Computed values

DFT (r2SCAN) run on amorphous InGaZnO4 with a low mass density of 5.53 g cm⁻³, O atom (bonded to 2 Ga and 1 Zn; 3.23 Å from the defect) at an O vacancy (charge 0; the missing O was bonded to 1 In, 1 Ga and 2 Zn; nearest metals Ga at 1.6 Å, Zn at 1.8 Å, In at 2.2 Å, Zn at 2.6 Å and Ga at 3.5 Å) (remark: not checked against measurements; a learned potential made the glass; with the core hole its sign may differ) finished: initial-state O 1s binding energy relative to the average for oxygen in the defect-free film = 0.00 eV, O 1s BE shift (initial state only, same atom, defective minus pristine) = -0.12 eV